DFT results

DFT-PBEsol gives Cr interstitial migration in Ge-I (path: the lowest for long-range travel, charge +1) a migration barrier of 0.33 eV. DFT-PBEsol predicts that the Ni vacancy on Ni/Si-terminated fluorite NiSi2(110) (ideal cut) (remark: the same calculation in r2SCAN missed its lab check on pure metals' adatoms; its lowest form is Si vacancy plus Si on Ni's site; a lower path may exist; this ideal face wouldn't be stable in equilibrium) has a migration barrier (along [-110]) of 1.31 eV and a saddle-point energy relative to the unreconstructed defect (along [-110]) of 1.19 eV.